Computed values

* PtBr$_{3}$ (R$\bar{3}$): r2SCAN+rVV10 E_above_hull 0.0 meV atom⁻¹, cohesive energy (E$_{coh}$) 2.96 eV per atom, calculated density 6.72 g cm⁻³, E$_{form}$ (SOC) -0.310 eV per atom [observed: cohesive energy 2.67 eV per atom (heats of formation), density 6.504 g/cm³, formation enthalpy -120.9 kJ/mol (298 K)]
* ScCoCu (Imma): r²SCAN bulk modulus B 126 GPa
* Sr$_{2}$FeAs$_{2}$O$_{6}$ (C2/m): r2SCAN+U electron effective mass 0.87 m_0
* La$_{4}$BiSb$_{2}$Se (P2/m): r2SCAN+rVV10 second-order elastic constant C$_{46}$ 20.1 GPa
* LaOsSi (P4/nmm): r²SCAN C$_{abs}$/V of a small sphere in water (400–700 nm) 13 μm²/μm³, C$_{abs}$/V of a small sphere in water (700–1350 nm) 7.4 μm²/μm³
* Pd$_{8}$PtSb$_{2}$ (Immm): r²SCAN electronic DOS at the Fermi energy 0.53 per eV per atom
* K3Na2HgF9 (P-3m1): r²SCAN formation energy per atom -2.34 eV per atom
* Sc$_{3}$Zr$_{2}$Ni$_{2}$ (C2/m): r²SCAN second-order elastic constant C$_{11}$ 136 GPa, second-order elastic constant C$_{12}$ 70.0 GPa, second-order elastic constant C$_{13}$ 64.0 GPa, second-order elastic constant C$_{22}$ 136 GPa, second-order elastic constant C$_{23}$ 48.1 GPa, second-order elastic constant C$_{33}$ 141 GPa
* HfCo$_{4}$Ag (F$\bar{4}$3m): r²SCAN real part of the dielectric function at 633 nm -7.4, imaginary part of the relative permittivity at 633 nm 20
* C4H6CdClN2O4P (No. 2): r2SCAN+rVV10 m$_{e}$* at 9° from [1$\bar{1}$0] 5.5 m_0, m$_{e}$* at 18° from [111] 35 m_0
* MgAg2Au (P4/mmm): r²SCAN Ag-4d N(E$_{F}$) per eV per Ag atom 0.042, Au-5d N(E$_{F}$) per eV per Au atom 0.061
* Zn(IO3)(OH) (Cc): r2SCAN+rVV10 formation energy per atom -0.85 eV per atom